DFT results

a Nb adatom on W(211) was studied in GGA-PBEsol, where its nearest-neighbor W distance at the lowest-energy site equals 2.52 Å, its height above the topmost atom of the clean surface at the most stable adsorption site equals 1.20 Å, its QTAIM (Bader) charge at the minimum-energy site equals 0.36 e and its magnitude of the Hirshfeld atomic spin population N↑ − N↓ of the adatom at the minimum-energy site equals 0.00 μ_B.